Computed values

Bi2KO4Rb (space group C2, no. 5) by r2SCAN with spin-orbit coupling -> spin splitting at the valence edge in r2SCAN 0.000 meV, Rashba coefficient of the valence edge in r2SCAN 0.03 eV Å, spin splitting at the conduction edge in r2SCAN 8 meV, Rashba coefficient of the conduction edge in r2SCAN 0.12 eV Å, share of the conduction edge's spins on one axis in r2SCAN 86 %
Be2Cs2PtSe4 (space group Cmc21, no. 36) by r2SCAN with spin-orbit coupling -> spin splitting at the valence edge in r2SCAN 1 meV, spin splitting at the conduction edge in r2SCAN 5 meV, valley splitting of the valence edge in r2SCAN 0.000 meV
As4Pt3Th3 (space group I-43d, no. 220) by r2SCAN with spin-orbit coupling -> spin splitting at the valence edge in r2SCAN 5 meV, spin splitting at the conduction edge in r2SCAN 0.000 meV, Rashba coefficient of the conduction edge in r2SCAN 0.00 eV Å, valley splitting of the valence edge in r2SCAN 0.000 meV
Br6PbPt (space group P42/m, no. 84) by r2SCAN with spin-orbit coupling -> spin splitting at the valence edge in r2SCAN 0.000 meV, Rashba coefficient of the valence edge in r2SCAN 0.00 eV Å, spin splitting at the conduction edge in r2SCAN 0.000 meV, Rashba coefficient of the conduction edge in r2SCAN 0.00 eV Å, valley splitting of the valence edge in r2SCAN 0.000 meV
phosphorus(III) iodide (PI3) (space group P213, no. 198) by r2SCAN with spin-orbit coupling -> spin splitting at the valence edge in r2SCAN 153 meV, split-off energy of the conduction edge in r2SCAN 0.043 eV, spin splitting at the conduction edge in r2SCAN 1 meV, Rashba coefficient of the conduction edge in r2SCAN 0.04 eV Å, valley splitting of the valence edge in r2SCAN 153 meV
AuCl6CuK2 (space group C2/m, no. 12) by r2SCAN with spin-orbit coupling -> spin splitting at the valence edge in r2SCAN 0.000 meV, Rashba coefficient of the valence edge in r2SCAN 0.00 eV Å, spin splitting at the conduction edge in r2SCAN 0.000 meV, Rashba coefficient of the conduction edge in r2SCAN 0.00 eV Å, valley splitting of the valence edge in r2SCAN 0.000 meV
Bi3Ca2Cs3Mg (space group Cmme, no. 67) by r2SCAN with spin-orbit coupling -> spin splitting at the valence edge in r2SCAN 0.000 meV, Rashba coefficient of the valence edge in r2SCAN 0.00 eV Å, spin splitting at the conduction edge in r2SCAN 0.000 meV, Rashba coefficient of the conduction edge in r2SCAN 0.00 eV Å, valley splitting of the valence edge in r2SCAN 0.000 meV
AgBiCl2Se (space group Cmcm, no. 63) by r2SCAN with spin-orbit coupling -> spin splitting at the valence edge in r2SCAN 0.000 meV, Rashba coefficient of the valence edge in r2SCAN 0.00 eV Å, spin splitting at the conduction edge in r2SCAN 0.000 meV, Rashba coefficient of the conduction edge in r2SCAN 0.00 eV Å, valley splitting of the valence edge in r2SCAN 0.000 meV
CsRbAu2 (space group Fm-3m) by r2SCAN with spin-orbit coupling -> spin splitting at the valence edge in r2SCAN 0.000 meV, Rashba coefficient of the valence edge in r2SCAN 0.00 eV Å, spin splitting at the conduction edge in r2SCAN 0.000 meV, Rashba coefficient of the conduction edge in r2SCAN 0.00 eV Å, valley splitting of the valence edge in r2SCAN 0.000 meV
LaBi3O2Se4 (space group R3m) by r2SCAN with spin-orbit coupling -> spin splitting at the valence edge in r2SCAN 3 meV, Rashba coefficient of the valence edge in r2SCAN 0.32 eV Å, share of the valence edge's spins on one axis in r2SCAN 50 %, overall share of the valence edge's spins on one axis in r2SCAN 50 %, spin splitting at the conduction edge in r2SCAN 18 meV
NiS4Zr2 (space group Cm, no. 8) by r2SCAN with spin-orbit coupling -> spin splitting at the valence edge in r2SCAN 2 meV, Rashba coefficient of the valence edge in r2SCAN 0.10 eV Å, share of the valence edge's spins on one axis in r2SCAN 53 %, overall share of the valence edge's spins on one axis in r2SCAN 51 %, spin splitting at the conduction edge in r2SCAN 7 meV
OsSbSe (space group P21/c) by r2SCAN with spin-orbit coupling -> spin splitting at the valence edge in r2SCAN 0.000 meV, Rashba coefficient of the valence edge in r2SCAN 0.00 eV Å, spin splitting at the conduction edge in r2SCAN 0.000 meV, Rashba coefficient of the conduction edge in r2SCAN 0.00 eV Å, valley splitting of the valence edge in r2SCAN 0.000 meV
Pd3S4Se2 (space group P-1, no. 2) by r2SCAN with spin-orbit coupling -> spin splitting at the valence edge in r2SCAN 0.000 meV, Rashba coefficient of the valence edge in r2SCAN 0.00 eV Å, spin splitting at the conduction edge in r2SCAN 0.000 meV, Rashba coefficient of the conduction edge in r2SCAN 0.00 eV Å, valley splitting of the valence edge in r2SCAN 0.000 meV
BiNa2Sb (space group P21/c, no. 14) by r2SCAN with spin-orbit coupling -> spin splitting at the valence edge in r2SCAN 0.000 meV, Rashba coefficient of the valence edge in r2SCAN 0.00 eV Å, spin splitting at the conduction edge in r2SCAN 0.000 meV, Rashba coefficient of the conduction edge in r2SCAN 0.00 eV Å, valley splitting of the valence edge in r2SCAN 0.000 meV
C4N4Te4 (space group C2/m) by r2SCAN with spin-orbit coupling -> spin splitting at the valence edge in r2SCAN 0.000 meV, Rashba coefficient of the valence edge in r2SCAN 0.00 eV Å, spin splitting at the conduction edge in r2SCAN 0.000 meV, Rashba coefficient of the conduction edge in r2SCAN 0.00 eV Å, valley splitting of the valence edge in r2SCAN 0.000 meV
galena (lead monosulfide) (space group Fm-3m, no. 225) by r2SCAN with spin-orbit coupling -> spin splitting at the valence edge in r2SCAN 0.000 meV, Rashba coefficient of the valence edge in r2SCAN 0.00 eV Å, spin splitting at the conduction edge in r2SCAN 0.000 meV, Rashba coefficient of the conduction edge in r2SCAN 0.00 eV Å, valley splitting of the valence edge in r2SCAN 0.000 meV
thallium(I) hexafluoroantimonate (TlSbF6) (space group R-3, no. 148) by r2SCAN with spin-orbit coupling -> spin splitting at the valence edge in r2SCAN 0.000 meV, Rashba coefficient of the valence edge in r2SCAN 0.00 eV Å, spin splitting at the conduction edge in r2SCAN 0.000 meV, Rashba coefficient of the conduction edge in r2SCAN 0.00 eV Å, valley splitting of the valence edge in r2SCAN 0.000 meV
ClINbSe2 (space group P-1, no. 2) by r2SCAN with spin-orbit coupling -> spin splitting at the valence edge in r2SCAN 0.000 meV, Rashba coefficient of the valence edge in r2SCAN 0.00 eV Å, spin splitting at the conduction edge in r2SCAN 0.000 meV, Rashba coefficient of the conduction edge in r2SCAN 0.00 eV Å, valley splitting of the valence edge in r2SCAN 0.000 meV
AgCu2I4Li (space group P-42m, no. 111) by r2SCAN with spin-orbit coupling -> spin splitting at the valence edge in r2SCAN 1 meV, Rashba coefficient of the valence edge in r2SCAN 0.05 eV Å, spin splitting at the conduction edge in r2SCAN 0.000 meV, Rashba coefficient of the conduction edge in r2SCAN 0.06 eV Å, share of the conduction edge's spins on one axis in r2SCAN 50 %
O5Tl4W (space group P21, no. 4) by r2SCAN with spin-orbit coupling -> spin splitting at the valence edge in r2SCAN 69 meV, Rashba coefficient of the valence edge in r2SCAN 0.31 eV Å, share of the valence edge's spins on one axis in r2SCAN 97 %, overall share of the valence edge's spins on one axis in r2SCAN 97 %, spin splitting at the conduction edge in r2SCAN 42 meV
Cl2Cs2I2Pb (space group I4/mmm, no. 139) by r2SCAN with spin-orbit coupling -> spin splitting at the valence edge in r2SCAN 0.000 meV, Rashba coefficient of the valence edge in r2SCAN 0.00 eV Å, spin splitting at the conduction edge in r2SCAN 0.000 meV, Rashba coefficient of the conduction edge in r2SCAN 0.00 eV Å, valley splitting of the valence edge in r2SCAN 0.000 meV
AgNaSe2Sn (space group Pmn21, no. 31) by r2SCAN with spin-orbit coupling -> spin splitting at the valence edge in r2SCAN 4 meV, spin splitting at the conduction edge in r2SCAN 0.000 meV, Rashba coefficient of the conduction edge in r2SCAN 0.05 eV Å, valley splitting of the valence edge in r2SCAN 0.000 meV
AuCs2CuO2 (space group Fmmm, no. 69) by r2SCAN with spin-orbit coupling -> spin splitting at the valence edge in r2SCAN 0.000 meV, Rashba coefficient of the valence edge in r2SCAN 0.00 eV Å, spin splitting at the conduction edge in r2SCAN 0.000 meV, Rashba coefficient of the conduction edge in r2SCAN 0.00 eV Å, valley splitting of the valence edge in r2SCAN 0.000 meV
Au2CaO4 (space group I41/a, no. 88) by r2SCAN with spin-orbit coupling -> spin splitting at the valence edge in r2SCAN 0.000 meV, Rashba coefficient of the valence edge in r2SCAN 0.00 eV Å, spin splitting at the conduction edge in r2SCAN 0.000 meV, Rashba coefficient of the conduction edge in r2SCAN 0.00 eV Å, valley splitting of the valence edge in r2SCAN 0.000 meV
Rb4BiSnI3 (space group R3m) by r2SCAN with spin-orbit coupling -> spin splitting at the valence edge in r2SCAN 86 meV, spin splitting at the conduction edge in r2SCAN 16 meV, Rashba coefficient of the conduction edge in r2SCAN 1.07 eV Å, share of the conduction edge's spins on one axis in r2SCAN 50 %, overall share of the conduction edge's spins on one axis in r2SCAN 50 %
Tl3PbNbO5 (space group Cm) by r2SCAN with spin-orbit coupling -> spin splitting at the valence edge in r2SCAN 2 meV, Rashba coefficient of the valence edge in r2SCAN 0.06 eV Å, share of the valence edge's spins on one axis in r2SCAN 55 %, overall share of the valence edge's spins on one axis in r2SCAN 55 %, spin splitting at the conduction edge in r2SCAN 2 meV